Simulation summary

At the DFT (r2SCAN) level, B₁₅BeFe₈ (P1, #1) shows a density ρ of 5.97 g cm⁻³, a decomposition energy ΔEd (compound minus competing phases) of 105 meV per atom, an atomization energy per atom of 5.69 eV/atom and a DOS at the Fermi level of 0.36 per eV per atom.
According to r2SCAN+rVV10, Bi₂Hf₂Si₃ (Pm, #6) has a density ρ of 9.54 g cm⁻³, a decomposition energy ΔEd (compound minus competing phases) of 80 meV per atom, an atomization energy per atom of 5.13 eV/atom and a DOS at the Fermi level of 0.33 per eV per atom.
According to DFT (r2SCAN), Y2CuO4 (I4/mmm) has a density ρ of 5.90 g cm⁻³ and an atomization energy per atom of 6.31 eV/atom.
According to DFT (r2SCAN), Ga₇Ge₂ (P-1, #2) has a density ρ of 5.80 g cm⁻³, a decomposition energy ΔEd (compound minus competing phases) of 24 meV per atom, an atomization energy per atom of 3.05 eV/atom and a DOS at the Fermi level of 0.14 per eV per atom.
At the r2SCAN+rVV10 level, Al₅BiP₄ (Pna2₁, #33) shows a density ρ of 3.49 g cm⁻³, a decomposition energy ΔEd (compound minus competing phases) of 50 meV per atom and an atomization energy per atom of 4.08 eV/atom.
According to DFT (r2SCAN), Ba₂S₅W (I4/mcm, #140) has a density ρ of 5.23 g cm⁻³, a decomposition energy ΔEd (compound minus competing phases) of 258 meV per atom, an atomization energy per atom of 4.67 eV/atom and a DOS at the Fermi level of 0.35 per eV per atom.
According to DFT (r2SCAN), C₃MnTa₄ (P6₃/mmc, #194) has a density ρ of 13.09 g cm⁻³, a decomposition energy ΔEd (compound minus competing phases) of 78 meV per atom, an atomization energy per atom of 7.79 eV/atom and a DOS at the Fermi level of 0.32 per eV per atom.
At the DFT (r2SCAN) level, WCu (Pbcm) shows a density ρ of 14.80 g cm⁻³, a decomposition energy ΔEd (compound minus competing phases) of 69 meV per atom, an atomization energy per atom of 5.86 eV/atom and a DOS at the Fermi level of 0.35 per eV per atom.
According to r2SCAN+U, Al₂O₆W (Pbcn, #60) has a density ρ of 6.49 g cm⁻³ and a decomposition energy ΔEd (compound minus competing phases) of 16 meV per atom.
At the DFT (r2SCAN) level, Pt2WO5 (Pm) shows a density ρ of 9.99 g cm⁻³, a decomposition energy ΔEd (compound minus competing phases) of 96 meV per atom, an atomization energy per atom of 5.50 eV/atom and a DOS at the Fermi level of 0.22 per eV per atom.
According to DFT (r2SCAN), Fe₄Ga₂O₉ (P-3c1, #165) has a density ρ of 5.66 g cm⁻³, a decomposition energy ΔEd (compound minus competing phases) of 31 meV per atom and an atomization energy per atom of 5.12 eV/atom.
According to r2SCAN+rVV10, GaSbSe₅Sn (Pnma, #62) has a density ρ of 5.49 g cm⁻³, a decomposition energy ΔEd (compound minus competing phases) of 17 meV per atom and an atomization energy per atom of 3.31 eV/atom.
According to r2SCAN+rVV10, HgBeO2 (P1) has a density ρ of 8.21 g cm⁻³, a decomposition energy ΔEd (compound minus competing phases) of 134 meV per atom and an atomization energy per atom of 4.18 eV/atom.
According to r2SCAN+rVV10, PdTe₄ (C2, #5) has a density ρ of 7.49 g cm⁻³, a decomposition energy ΔEd (compound minus competing phases) of 26 meV per atom, an atomization energy per atom of 3.08 eV/atom and a DOS at the Fermi level of 0.30 per eV per atom.
According to r2SCAN+rVV10, ClCuHgP (C2/m, #12) has a density ρ of 5.02 g cm⁻³ and an atomization energy per atom of 2.60 eV/atom.
According to DFT (r2SCAN), germanium(IV) oxide (C2/m, #12) has a density ρ of 4.70 g cm⁻³, a decomposition energy ΔEd (compound minus competing phases) of 90 meV per atom and an atomization energy per atom of 4.91 eV/atom. As measured, GeO2 (phase not stated) has a cohesive energy of 5.01 eV per atom (heats of formation). As measured, GeO2 (α, tetragonal, P42/mnm) has a density of 6.239 g/cm³ (293 K).